Simulation summary

With DFT (r2SCAN), we obtain for TiZr₂Pb₃O₉ [Cm] an electron density-of-states effective mass of 2.0 m_e, a CB effective density of states at room temperature of 7e+19 cm⁻³, an E_CB2 − E_CB1 of 0.20 eV, an effective mass of holes of 0.75 m_e, a valence band DOS mass of 0.88 m_e and an effective density of states for holes at room temperature of 2.1e+19 cm⁻³. With r²SCAN+U+rVV10, we obtain for BaMnCl4 [I41/amd] an electron density-of-states effective mass of 1.7 m_e, a CB effective density of states at room temperature of 5.8e+19 cm⁻³, an energy separation to the next conduction band of the same spin of 0.04 eV, an effective mass of holes of 4.4 m_e, a valence band DOS mass of 12 m_e and an effective density of states for holes at room temperature of 1e+21 cm⁻³.